First-principles data

## MoMn3Se4 in P-43m, constrained to the MoMn3Te4 lattice
r2SCAN meta-GGA results
remark: doubtful
magnetic moment: 1.38 μB/atom

## Mn4FeAl2O in P-3m1
DFT (PBEsol) results
magnetic moment: 0.95 μB/atom

## Cs3TiF6 in I4/mmm
r2SCAN meta-GGA results
magnetic moment: 0.10 μB/atom

## MnSeO4 in Cmcm, -2.25% (001) biaxial strain, out-of-plane dimension fixed
HSE06 hybrid DFT results
magnetic moment: 0.83 μB/atom

## Cs2LiMnCl6 in Fm-3m
PBEsol+SOC results
magnetic moment: 0.40 μB/atom

## Fe in Fm-3m
DFT (PBEsol) results
remark: doubtful
magnetic moment: 0.42 μB/atom
lab value: Fe (Im-3m): saturation moment per atom 2.2 μB (bulk)

## PdNi in Cmcm, spins alternating (100) planes
mBEEF results
magnetic moment: 0.00 μB/atom

## RbFeF6 in R-3m, spins up-up-down
LDA+U results
magnetic moment: 0.12 μB/atom

## MnFePt2Ni4 in P-4m2
r2SCAN meta-GGA results
magnetic moment: 1.31 μB/atom

## CoIn3Sb3 in Fmm2
DFT (PBEsol) results
magnetic moment: 0.10 μB/atom

## Co2PdNi3 in P2/m
BLYP+SOC results
magnetic moment: 0.92 μB/atom

## Ta2MoPd9 in P4/mmm, +3.6% (001) biaxial strain, out-of-plane dimension fixed
MVS results
magnetic moment: 0.36 μB/atom